Calculated properties

When Cd2UF7 (space group I4/mmm) is calculated with r²SCAN, the net magnetic moment μ is 0.0 μB/atom.
When cubic ordered Na<sub>0.125</sub>Li<sub>0.875</sub> (space group #225) is calculated with r²SCAN, the ΔH<sub>f</sub> is 0.0 eV/atom.
When orthorhombic AlZn<sub>2</sub>CsTe<sub>4</sub> (space group #40) is calculated with GGA-PBE, the crystallographic density D<sub>x</sub> is 4.39 g/cm^3, the signed distance to the hull of all other phases (positive above) is 20 meV per atom and the cohesion energy is 2.62 eV/atom.
We ran r²SCAN on orthorhombic BeHf<sub>3</sub>N (space group #63) and found that its ΔH<sub>f</sub> is -0.9 eV/atom.
When LaMn2NF4 (space group I41/a) is calculated with r²SCAN+U, the theoretical E<sub>g</sub> (direct) is 2.07 eV.
When orthorhombic Cd<sub>2</sub>BaAs<sub>2</sub> (space group #62) is calculated with GGA-PBE, the ΔH<sub>f</sub> is -0.6 eV/atom.
When monoclinic VLiN<sub>2</sub> (space group #9) is calculated with r²SCAN, the crystallographic density D<sub>x</sub> is 3.98 g/cm^3 and the cohesion energy is 4.94 eV/atom.
When cubic NbZrF<sub>6</sub> (space group #225) is calculated with GGA-PBE, the crystallographic density D<sub>x</sub> is 3.30 g/cm^3, the signed distance to the hull of all other phases (positive above) is 205 meV per atom and the cohesion energy is 5.59 eV/atom.
When hexagonal Rh<sub>3</sub>Gd<sub>7</sub> (space group #186) is calculated with r²SCAN, the average volume per atom is 26 A^3/atom.
When rhombohedral PbGeO<sub>3</sub> (space group #148) is calculated with GGA-PBE, the ΔH<sub>f</sub> is -1.5 eV/atom.
When Li5Mn4O10 (space group P1) is calculated with r²SCAN+U, the ΔH<sub>f</sub> is -2.1 eV/atom.
When monoclinic BaEu<sub>2</sub>B<sub>2</sub>O<sub>6</sub> (space group #8) is calculated with r²SCAN, the crystallographic density D<sub>x</sub> is 6.09 g/cm^3, the signed distance to the hull of all other phases (positive above) is 37 meV per atom, the cohesion energy is 6.26 eV/atom and the density of states at the Fermi level is 0.10 per eV per atom.
We ran r²SCAN+rVV10 on orthorhombic Bi<sub>2</sub>MgSrK<sub>2</sub> (space group #26) and found that its net magnetic moment μ is 0.0 μB/atom.
We ran r²SCAN+rVV10 with independent particles and HSE06's gap on rhombohedral Ba<sub>7</sub>O<sub>2</sub>H<sub>7</sub>Cl<sub>3</sub> (space group #160) (gap: HSE06, wavelength: 589, thickness: 500) and found that its ε<sub>∞</sub> (IPA) is 3.56.
We ran r²SCAN on Tm2CO (space group R-3m) and found that its crystallographic density D<sub>x</sub> is 10.59 g/cm^3, its signed distance to the hull of all other phases (positive above) is 8 meV per atom and its density of states at the Fermi level is 0.02 per eV per atom.
When Er2Rh3Ge (space group R-3m) is calculated with r²SCAN, the ΔH<sub>f</sub> is -1.0 eV/atom.
We ran HSE on orthorhombic CaI<sub>2</sub> (space group #58) and found that its theoretical energy gap is 4.5 eV. Experimentally, CaI2 (P-3m1) has a band gap of 6.0 eV.
We ran r²SCAN on tetragonal Al<sub>3</sub>PtLa (space group #107) and found that its crystallographic density D<sub>x</sub> is 6.75 g/cm^3, its signed distance to the hull of all other phases (positive above) is -17 meV per atom, its cohesion energy is 5.00 eV/atom and its density of states at the Fermi level is 0.48 per eV per atom.
When Tl2Pt3SeS3 (space group Pm) is calculated with HSE, the theoretical E<sub>g</sub> (direct) is 0.92 eV.
When rhombohedral Au<sub>5</sub>Mg<sub>2</sub>Gd<sub>3</sub> (space group #166) is calculated with r²SCAN+rVV10, the crystallographic density D<sub>x</sub> is 11.75 g/cm^3, the signed distance to the hull of all other phases (positive above) is 12 meV per atom, the cohesion energy is 4.31 eV/atom and the density of states at the Fermi level is 0.51 per eV per atom.
When monoclinic ZrScYEuO<sub>6</sub> (space group #4) is calculated with r²SCAN (remark: the magnetic order is undecided), the net magnetic moment μ is 0.7 μB/atom.
We ran r²SCAN+U on monoclinic FeCoF<sub>6</sub> (space group #13) and found that its crystallographic density D<sub>x</sub> is 3.64 g/cm^3 and its signed distance to the hull of all other phases (positive above) is 5 meV per atom.
When monoclinic PdMnH<sub>3</sub> (space group #15) is calculated with r²SCAN, the ΔH<sub>f</sub> is 0.0 eV/atom.
We ran r²SCAN+rVV10 on trigonal AlGeTe (space group #164) and found that its average volume per atom is 28 A^3/atom.